Q: What does PBE+D3(BJ) give for ordered GaTe0.5Se0.5 [P-6m2]?
A: The volume is 27.2 Å³/atom.

Q: What does MACE-MPA-0 (machine-learned potential) give for ordered Ba0.5Ca0.5RuO3 [P4/mmm]?
A: The shear modulus (Hill average) is 48.85 GPa, the Young's modulus (Hill average) is 133.6 GPa, the elastic constant C11 is 213.7 GPa, the elastic constant C12 is 150.5 GPa, the elastic constant C13 is 132.7 GPa and the elastic constant C33 is 251.4 GPa.